Calculated properties

DFT-PBEsol run on (0001) surface of α-quartz SiO2 bearing 9.7 geminal silanols per nm², band of the bend of OH bonded to Si (the higher in wavenumber of 2 such; one mode per cell) at the reacting site after the step O-H* + SiMe3(NMe2) → O-SiMe3* + HNMe2, computational cell 1.4 nm² in area (remark: not checked against measurements; the product may have lower forms; rough, from few k-points) finished: infrared intensity (per cell, summed over both in-plane directions) = 79 km/mol